Computed values

AbBcA BaCcB to AbBcA CbAaC sliding transition in a bilayer of α-In$_2$Se$_3$-type Ga$_2$S$_3$ with the fourfold sides outward, stacking written from the bottom layer up, anion sites capitalized; rev-vdW-DF2 (remark: not checked against measurements); theoretical shear strength for interlayer slip: 333 MPa
parallel bilayer van der Waals heterostructure of SnS$_2$ on HfS$_2$ undergoing interlayer sliding from AbC AbC to AbC BcA, stacking order: bottom → top, anions: uppercase, in-plane lattices: strained to match; rev-vdW-DF2 (remark: not checked against measurements); peak shear stress τ$_{max}$, sliding from the AbC AbC stacking: 409 MPa
bilayer of GaSe-type Ga2SeTe (Te-Ga-Ga-Se from the bottom) on GaSe-type Ga2SeTe (Se-Ga-Ga-Te from the bottom) sliding from AbbA BaaB to AbbA CbbC stacking, stacking written from the bottom layer up, anion sites capitalized; r2SCAN+rVV10 (remark: not checked against measurements; the shear stress is rough); peak interlayer shear stress (out of AbbA BaaB stacking): 289 MPa
bilayer of GaSe-type Ga2SSe (Se-Ga-Ga-S from the bottom) on GaS sliding from AbbA BccB to AbbA CaaC stacking, stacking order: bottom → top, anions: uppercase, in-plane lattices: strained to match; DFT-LDA (remark: not checked against measurements); peak interlayer shear stress (out of AbbA CaaC stacking): 315 MPa
parallel-stacked bilayer MoS$_2$ along the AbA BcB → AbA CaC sliding path, stacking written from the bottom layer up, anion sites capitalized; rev-vdW-DF2 (remark: not checked against measurements); theoretical shear strength for interlayer slip: 518 MPa
bilayer of WSiGeN4 (N-Ge-N-W-N-Si-N from the bottom) on WSi2N4 sliding from AbBcBbA BcCaCcB to AbBcBbA CaAbAaC stacking, stacking order: bottom → top, anions: uppercase, in-plane lattices: strained to match; DFT-LDA (remark: not checked against measurements); peak interlayer shear stress (out of AbBcBbA BcCaCcB stacking): 543 MPa